Simulation summary

formula; symmetry; system; functional; remark; result
tetragonal Ba3Sc2H2O5; I4/mmm; -; DD-r2SCANH with spin-orbit coupling; -; bandgap difference (lowest direct − fundamental, DD-r2SCANH) 0.14 eV
orthorhombic Be(OH)F; Pna2_1; -; r2SCAN+rVV10; -; cell volume per atom 7.9 Å^3/atom
CaMgGe; P4/nmm; gap: HSE06, wavelength: 1064, thickness: 500; an independent-particle absorption spectrum (r2SCAN, shifted to HSE06's gap); on HSE06's gap; "linear absorption coefficient at a wavelength of 1064 nm 3.56 per μm; theoretical maximum solar cell efficiency for a film 500 nm thick 13.2 %; index of refraction at 1064 nm 4.07; birefringence at 1064 nm 0.177"
Bi2InO4Br; P4/mmm; -; DFT (r2SCAN); -; enthalpy of formation -1.45 eV per atom